First-principles data

Q: What does PET-OMAD-S (machine-learned potential) give for a (110) slab of zinc blende CdSe (space group F4̄3m) (12.9 Å film)?
A: The surface energy is 0.34 J/m2.